Simulation summary

The etch step (*N)2(*NH)Sn(NH2) + HF(g) + H2O(g) → (*N)2(*NH)SnF + H2O(g) + NH3(g) (HF replacing NH2, with H2O as the proton's relay; Sn in place of the reacting Si atom) on NH2/NH-terminated β-Si3N4(0001) (6.0 NH2/nm², 6.0 NH/nm²) (computational cell spanning 1.50 nm² in the surface plane) was studied in HSE06-D3(BJ)//r²SCAN+rVV10 with a ωB97M-V cluster correction (remark: not checked against measurements), where its energy change on co-adsorbing the two unreacted molecules (negative means bound) equals -1.28 eV, its reaction energy from separated reactants to separated products equals -0.59 eV, its final-state energy relative to the separated reactants (products still adsorbed) equals -1.47 eV and its energy required to desorb both gaseous products equals 0.88 eV. the reaction NiCp2(g) + SiH3CH3(g) → NiSi(s) + 11/5 CpH(g) + 7/5 H2(g) was studied in CCSD(T) with measured sublimation enthalpies and rev-vdW-DF2's formation energy of the solid, where its reaction enthalpy ΔH at T = 298 K equals -0.55 eV. Within r²SCAN molecular dynamics, one impact of a neutral 4 eV Xe atom on bare Pt(111) (incident at 45° from the normal, on a line that passes 1.53 Å from Pt at the top and 1.54 Å from Pt at the top, slab at 0 K, depths below the host's highest atom, negative above it) (remark: one trajectory, not a mean) is found to have an Ek(projectile) at t = 1.3 fs of 4.06 eV, an Ek(projectile) at t = 27.2 fs of 4.09 eV, an Ek(projectile) at t = 53.7 fs of 4.11 eV, an Ek(projectile) at t = 80.2 fs of 4.03 eV, an Ek(projectile) at t = 107.2 fs of 3.70 eV and an Ek(projectile) at t = 136.3 fs of 2.66 eV. The reaction Hf-O-H* + GaMe3 → Hf-O-GaMe2* + CH4 (next cycle's ligand exchange; following O-H* + HfCl4 → O-HfCl3* + HCl and then O-HfCl3* + H2O → O-HfCl2(OH)* + HCl and then O-HfCl2(OH)* + H2O → O-HfCl(OH)2* + HCl and then O-HfCl(OH)2* + H2O → O-Hf(OH)3* + HCl; the grafted Hf is bonded to one O and one OH of the surface) on α-cristobalite SiO2(101) with 4.9 single silanols per nm² (1.63 nm² cell) was studied in RPBE//r²SCAN+rVV10 (remark: r2SCAN+rVV10 missed its lab check on barriers), where its ΔE‡ (from the adsorbed state) equals 0.75 eV, its apparent activation energy (TS relative to the separated reactants) equals 0.86 eV, its barrier for the back reaction of the adsorbed products equals 1.53 eV and its energetic span of the reaction path, desorption included (largest rise from any state to a later one) equals 0.86 eV. An ordered monolayer of the phosphonic acid C11H25O3P (R-PO(OH)2 → RPO3H* + H*, R = undecyl, H* on a surface anion) on bare (-111)-oriented monoclinic ZrO2 surface (2.25 molecules/nm², 1 per cell) was studied in rev-vdW-DF2 (remark: protons moved, so the layer isn't quite the equation's product), where its tail gauche bond count equals 0 per cell, its average number of bonds between adsorbate and surface, Nb equals 3 per molecule and its mean bond length between adsorbate O and surface Zr equals 2.18 Å. Within r²SCAN+rVV10, Al0.75Sc0.25N (wurtzite), La content 16.7% of cation sites (zero stress, one Al28Sc12La8N48 SQS supercell, best unconstrained minimum-energy path found for switching 48 f.u.) (remark: not checked against measurements; the path passes a structure below both polar states) is found to have a polarisation switching barrier of 23.9 meV per formula unit. Within r2SCAN, an O atom (bonded to 4 Zn at 1.87 to 1.94 Å) in amorphous InGaZnO4 quenched at 270 K/ps (pristine structure from quench run 5) (remark: such values missed their lab check; a learned potential made the glass) is found to have a C_Q (e²qQ/h) of ¹⁷O of 0.67 MHz and an electric field gradient asymmetry parameter of 0.66. Within r²SCAN+rVV10, tetrakis(dimethylamido)hafnium adsorbed on a full inhibitor layer of butylphosphonic acid (bound by BuPO3H2 + OH* → PC4H10O3* + H2O; 3.3 per nm²) on amorphous HfO2 with 6.7 OH per 100 Å² of surface (cell footprint 1.19 nm²) (remark: one patch of a glass that a learned potential made) is found to have a closest Hf···H contact, Hf of the molecule to H of an inhibitor of 3.25 Å, a z(Hf, precursor) − z(top heavy atom, undisturbed layer) of 2.3 Å and a net Bader charge on the adsorbed molecule of 0.03 e.